First-principles data

When orthorhombic vanadium manganese germanide (VMnGe) (Pnma, #62) (double counting: fixed, kelvin: 600) is calculated with PBEsol+DMFT at 600 K with a fixed double counting, the magnetic-ion contribution to the states at the poorer edge of the DMFT gap (0 if there is no gap or a wide band sets it) is 0.0 %.
When MnInGaO4 (R3m) (double counting: following, kelvin: 600) is calculated with PBEsol+DMFT at 600 K, the magnetic-ion contribution to the states at the poorer edge of the DMFT gap (0 if there is no gap or a wide band sets it) is 0.0 %.
We ran PBEsol+DMFT at 600 K with a fixed double counting on cubic titanium copper germanide (Ti6CuGe) (Pm-3, #200) (double counting: fixed, kelvin: 600) and found that its magnetic-ion contribution to the states at the poorer edge of the DMFT gap (0 if there is no gap or a wide band sets it) is 0.0 %.
When rock-salt NiO (double counting: following, kelvin: 600) is calculated with PBEsol+DMFT at 600 K, the magnetic-ion contribution to the states at the poorer edge of the DMFT gap (0 if there is no gap or a wide band sets it) is 0.0 %.